{"compound": "Zr6PdAu5", "space_group": "C2/m", "method": "r2SCAN", "sizes of spin moments (with spin-orbit coupling, Zr) [μB]": 0.44}